DFT results

Formula & System & Theory & Remark & Single stable charge state over the full range of EF in the Si gap [e] \\
\hline
near-interface V_Si in the Si(001)/SiO2 system, interface model 3 & 2.0 Å into the Si from interface 2, Si coordination 4 & TASK & one site in one model; shallow levels aren't counted; the defect moves or rebonds away from this site; includes a wider rearrangement of the stack & 0.00 \\